Task: estimate the RPBE//rev-vdW-DF2 result for BH<sub>2</sub>N(C(CH<sub>3</sub>)(NCH<sub>3</sub>))(CH<sub>3</sub>) adsorbed on the Ru(0001) surface (remark: the same calculation in rev-vdW-DF2 missed its lab check on binding energies).
Answer: harmonic Gibbs free energy of adsorption at 10 Pa and 200 °C 0.24 eV, harmonic Gibbs free energy of adsorption at 10 Pa and 300 °C 0.58 eV and harmonic Gibbs free energy of adsorption at 10 Pa and 400 °C 0.92 eV

Task: estimate the r2SCAN + Landauer transport result for the Σ21 (4-21)[11-2] symmetric tilt grain boundary in rock-salt TaC (remark: this method missed its lab check on pure metals' clean boundaries; may not be converged).
Answer: ASR (area-specific resistance) 1.82 fΩ m², average reflection probability R 66.3 % and G/A (Landauer) 0.3639 ×10¹⁵ S/m²

Task: estimate the a collision-limit estimate on ωB97M-V//PBE0-D3(BJ) result for the gas-phase reaction BiF2 → BiF + F (remark: not checked against measurements; spin-orbit coupling is treated only roughly).
Answer: log10 of the upper limit to the high-pressure-limit rate constant (s⁻¹) at 200 °C -24.7, log10 of the upper limit to the high-pressure-limit rate constant (s⁻¹) at 300 °C -17.7 and log10 of the upper limit to the high-pressure-limit rate constant (s⁻¹) at 400 °C -12.8

Q: What does detailed balance with unit sticking on rev-vdW-DF2 give for SiH<sub>2</sub>Cl<sub>2</sub> on Mo(111) (remark: this method missed its lab check on binding energies; some starts fell apart, so it may be short-lived)?
A: The log₁₀ of the desorption rate coefficient in s⁻¹ at 200 °C is -4.8, the log₁₀ of the desorption rate coefficient in s⁻¹ at 300 °C is -1.1 and the log₁₀ of the desorption rate coefficient in s⁻¹ at 400 °C is 1.4.

Task: estimate the TASK on r2SCAN geometries result for heavily aluminum-doped 4H-SiC (P6_3mc) with 0.781% silicon-site substitution (3.8×10²⁰ cm⁻³) (neutral dopants periodically arranged on hexagonal sites (4 C neighbors, symmetry 3m), undoped lattice constants from r2SCAN, SOC omitted) (remark: not checked against measurements; another form is close in energy, and other methods may prefer it).
Answer: doping-induced shift of the lowest sublevel of the split valence band edge -0.166 eV, SW of the lowest VBM sublevel 15 %, valence band edge shift due to doping (second split component from the bottom) 0.058 eV and Bloch spectral weight of the second level of the split VBM in order of increasing energy 84 %

Task: estimate the r2SCAN+rVV10//rev-vdW-DF2 result for the reaction TiCp2* → Ti(cyclo[CCHCHCHCH])(Cp)* + H* on N/Ti-terminated TiN(100) (remark: the same calculation in rev-vdW-DF2 missed its lab check).
Answer: forward activation barrier from the adsorbed reactant 0.64 eV

Task: estimate the rev-vdW-DF2 result for an ordered monolayer of the phosphonic acid C4H11O3P (R-PO(OH)2 → RPO3* + H2, R = butyl) on unmodified tungsten (110) (grafting density 4.72 molecules/nm², 1 per simulation cell) (remark: this kind of calculation missed its lab check).
Answer: z<sub>max</sub>(molecules) − z<sub>max</sub>(uncoated surface), excluding H atoms 7.2 Å

Q: What does ωB97M-V/SMD//B3LYP-D4 give for the aqueous cleavage of the P-O bond of PO(OH)2-OPO(OH)2 (a cluster model of phosphosilicate glass) by F⁻ (1 M etchant, 3 more waters treated explicitly, associative channel) (remark: this method missed its lab check)?
A: The Gibbs free energy barrier at 25 °C (largest rise from the reactants or any preceding minimum) is 77.1 kJ mol⁻¹, the log10(k<sub>Eyring</sub>/s⁻¹) per bond at 25 °C with 1 mol/L etchant is -0.7 and the log10 of the bimolecular Eyring rate constant per bond (L mol⁻¹ s⁻¹, 25 °C, dilute limit) is 7.3.

Task: estimate the r2SCAN on HSE06 geometries result for Al on Ga's site next to a vacancy of Ga in wurtzite GaN [P63mc] (charge 0, spin 3/2, about Cs symmetry, nucleus: N with 1 Al at 1.87 Å and 2 Ga at 1.92 Å, 3.51 Å from the atom with the most spin) (remark: in a test radical the isotropic part was over 25% off the all-electron value).
Answer: ¹⁴N isotropic hyperfine coupling constant 16.1 MHz and ¹⁴N dipolar HFCC A<sub>dip</sub> (A∥ = A<sub>iso</sub> + 2A_dip) 9.25 MHz

Q: What does PBEsol at r2SCAN's lattice give for H at an interstitial site neighboring a N-on-O substitution in c-In<sub>2</sub>O<sub>3</sub> (C1-symmetric defect with net charge 0)?
A: The d(H···O) from the defect H to the closest acceptor it faces is 1.97 Å and the N-H bond distance at the defect site is 1.042 Å.

Q: What does r2SCAN-D4//ωB97X-D3(BJ) give for the dissociation of an isolated FeCl(CO)<sub>4</sub> molecule into Fe(CO)<sub>4</sub> and Cl⁻ upon capture of a free electron (remark: not checked against measurements; a ground state's spin is unsure)?
A: The thermodynamic threshold energy at 0 K is -0.50 eV.

Task: estimate the PBE0-D3(BJ)//ωB97X-D3(BJ) result for gas-phase dissociative attachment (e + MoF<sub>4</sub>(NH<sub>2</sub>) → NH<sub>2</sub>⁻ + MoF<sub>4</sub>) (remark: not checked against measurements).
Answer: thermodynamic threshold energy at 0 K 2.40 eV